Formula	Symmetry	Theory	Valence-band separation E$_{v1}$ − E$_{v2}$ [eV]
Sr6Bi2AsP	P21/c	r2SCAN+rVV10	0.00
Ac$_3$O$_8$Rb$_3$Zr	#166	r²SCAN	0.00
double perovskite Ca$_2$INaO$_6$	-	r²SCAN	0.00
Ga$_4$GeS$_7$	#7	r²SCAN	0.00